At the r²SCAN level, Mo3CrC3 in Pca21 shows a volume of 11 Å³ per atom.
According to r²SCAN+rVV10, Mg2NiP2 in I4/mmm has a volume of 16 Å³ per atom.